Simulation summary

Ga2InMn9 [P-62m, No. 189] by DFT (r2SCAN) => net spin moment 2.1 μB/atom
NiCoFe [I4mm, No. 107], (110) face, 8.7 Å film by DFT (PBEsol) => net spin moment 1.7 μB/atom
NiPdCoFe3 [Cm, No. 8], (010) face, 3.6 Å film by DFT (PBEsol) => net spin moment 2.0 μB/atom
FeNiTlTeS [C2221] by DFT (PBEsol) (remark: not the ground state) => net spin moment 0.4 μB/atom
triiron silicide (Fe3Si) [Fm-3m, No. 225] by DFT (PBE) => net spin moment 1.2 μB/atom [lab value: saturation moment per atom 1.21 μB (D0_3 (AlFe3 type), 6.5 K)]
Heusler MnCo2Si [Fm-3m] by revPBE => net spin moment 1.2 μB/atom [lab value: saturation moment per atom 1.27 μB (ground state)]
Ni2MnGe2 [Cmcm, No. 63], (001) face, 14.9 Å film by DFT (PBE) => net spin moment 0.6 μB/atom
fcc cobalt, (001) face, 8.7 Å film by DFT (LDA) => net spin moment 1.6 μB/atom
Ti3YO6 [R3, No. 146] by DFT (PBE) => net spin moment 0.3 μB/atom
MnHfGe [P-62m, No. 189], (10-10) face, 22.6 Å film by DFT (PBEsol) (remark: doubtful) => net spin moment 0.7 μB/atom
quaternary Heusler AlCoFeV [F-43m, No. 216], (110) face, 4.0 Å film by DFT (PBEsol) => net spin moment 0.0 μB/atom
CrFeTe2 [P-3m1], (11-20) surface, 6.0 Å film by RPBE => net spin moment 1.3 μB/atom
InCo3N [Pm-3m, No. 221] by DFT (r2SCAN) => net spin moment 0.7 μB/atom
FeVSb [F-43m, No. 216], (110) face, 8.2 Å film by DFT (PBE) (remark: doubtful) => net spin moment 0.0 μB/atom
NbVSe4 [Cmmm, No. 65], (100) face, 4.3 Å film by DFT (LDA) (remark: doubtful) => net spin moment 0.0 μB/atom
MnNbP [Pnma, No. 62] by RPBE => net spin moment 0.4 μB/atom
manganese phosphorus trisulfide (MnPS3) [C2/m, No. 12], atomically thin sheet, 2 layers by DFT (LDA) (remark: not the ground state) => net spin moment 1.0 μB/atom
ZnMnS2 [P3m1, No. 156] by hybrid DFT (HSE06) (remark: not the ground state) => net spin moment 1.2 μB/atom
Cu2LiF5 [Cmcm, No. 63], (001) face, 4.9 Å film by DFT (r2SCAN) => net spin moment 0.2 μB/atom
Ni3Pt, (111)-oriented slab, about 8 Å thick by DFT (PBE) => net spin moment 0.7 μB/atom
Heusler-type trimanganese silicide, (110) face, 8.0 Å film by DFT (PBE) => net spin moment 0.9 μB/atom
B20 manganese monosilicide, (001) face, 8.9 Å film by DFT (r2SCAN) => net spin moment 1.0 μB/atom
CeAsS [P4/nmm, No. 129] by DFT (r2SCAN) => net spin moment 0.2 μB/atom
MnBiSbTe4 [R3m] by PBE+D3(BJ) => net spin moment 0.7 μB/atom